Simulation summary

InGaZnO$_{4}$ quenched into the amorphous state at 3 K ps⁻¹, O atom (neighbours Ga at 1.85 Å (which has 4 O), Zn at 1.96 Å (3 O), Zn at 1.99 Å (5 O); 2.73 Å from the defect) at an O vacancy (charge +1; the missing O was bonded to 1 In, 1 Ga and 1 Zn; nearest metals In at 1.8 Å, Ga at 2.2 Å, Zn at 2.2 Å, Zn at 2.8 Å and Ga at 3.0 Å) | r2SCAN (remark: not checked against measurements; a learned potential made the glass; it may ionize in a larger cell; this form is never the stable one in HSE06) | isotropic ¹⁷O hyperfine coupling: -80.0 MHz | principal ¹⁷O hyperfine value (smallest in size): -72.0 MHz | principal ¹⁷O hyperfine value (middle in size): -73.0 MHz | principal ¹⁷O hyperfine value (largest in size): -96.0 MHz